{"compound": "substitutionally doped TiO2 (α-PbO2 prototype, 16 formula units) with B occupying 1 of the Ti sites and F occupying 1 of the O sites", "system": "most stable arrangement identified, cell fully relaxed at 0 GPa", "method": "r2SCAN+rVV10", "remark": "this method missed its lab check; the rutile cell can't hold a distortion that may lower it; these methods wrongly put other TiO2 phases below rutile; the α-PbO2-type cell's phonons weren't tested", "E_rel (rutile reference) [meV per formula unit]": -2.5}
{"compound": "16-formula-unit anatase TiO2 cell containing 1 substitutional B_Ti and 1 interstitial H_i", "system": "most stable arrangement identified, cell fully relaxed at 0 GPa", "method": "DFT (PBEsol)", "remark": "the same calculation in r2SCAN+rVV10 missed its lab check; the rutile cell can't hold a distortion that may lower it; these methods wrongly put other TiO2 phases below rutile", "E_rel (rutile reference) [meV per formula unit]": -36.9}
{"compound": "8-formula-unit anatase TiO2 cell containing 2 substitutional La_Ti and 2 interstitial Li_i", "system": "most stable arrangement identified, cell fully relaxed at 0 GPa", "method": "HSE06 on r2SCAN+rVV10 geometries", "remark": "the same calculation in r2SCAN+rVV10 missed its lab check; the rutile cell is partly reconstructed; the anatase cell is partly reconstructed; these methods wrongly put other TiO2 phases below rutile", "E_rel (rutile reference) [meV per formula unit]": -169.7}
{"compound": "(Zn, Ta) co-doped TiO2 in the α-PbO2 structure (2 Zn and 4 Ta on Ti sites per 12 f.u.)", "system": "most stable arrangement identified, cell fully relaxed at 0 GPa", "method": "r2SCAN+rVV10", "remark": "this method missed its lab check; these methods wrongly put other TiO2 phases below rutile; the α-PbO2-type cell's phonons weren't tested", "E_rel (rutile reference) [meV per formula unit]": -19.6}
{"compound": "TiO2 (anatase, 16 f.u.) with Ti partially replaced by 1 Lu and 1 Ta", "system": "most stable arrangement identified, cell fully relaxed at 0 GPa", "method": "HSE06 on r2SCAN+rVV10 geometries", "remark": "the same calculation in r2SCAN+rVV10 missed its lab check; the rutile cell can't hold a distortion that may lower it; these methods wrongly put other TiO2 phases below rutile", "E_rel (rutile reference) [meV per formula unit]": -85.9}